{"compound": "Cs4RbAuO2S", "space_group": "P4/mmm", "method": "SevenNet-0 (machine-learned potential)", "ΔH_f [eV atom⁻¹]": -1.00}
{"compound": "triclinic C10H8Br2F2N2Pd", "space_group": "P-1", "method": "rVV10", "remark": "doubtful", "electron effective mass [m_0]": 2.19}